DFT results

DD-PBE0 on HSE06 geometries run on alpha-quartz silica [P3221], P–B complex (P_Si–B_Si), charge +1, spin 1/2, about C1 symmetry, nucleus: P with 4 O at 1.51 to 1.54 Å, part of the defect, 3.87 Å from the atom with the most spin (remark: the isotropic part lacks core polarization) finished: isotropic ³¹P hyperfine coupling a = -2.95 MHz, axial ³¹P hyperfine coupling b (A∥ = a + 2b) = 0.37 MHz
r²SCAN+rVV10 run on unsupported (0001) nanosheet of 6 cation layers taken from the wurtzite polymorph of ZnO (P6_3mc), 2×2 surface unit cell, area 36 Å², 2 Cl⁻ added to the positively charged face and an equal number of H⁺ to the negatively charged face (remark: not checked against measurements; sensitive to the arrangement of H; the k-mesh can miss a band edge) finished: electron affinity (from the bulk band edge, polarization's positive face) = 6.09 eV, electron affinity (from the bulk band edge, polarization's negative face) = 3.66 eV
r²SCAN+rVV10 run on single Pt atom on suspended h-BN monolayer with a tetravacancy centred on one N whose 6 edge atoms are each terminated by one H (remark: not checked against measurements) finished: barrier to pass through the sheet from where it lands = 1.10 eV
r²SCAN with HSE06 band edges run on gallium arsenide, interstitial Ta (remark: a lower state may be missing) finished: highest stable charge = 2 e, lowest stable charge = 0.00 e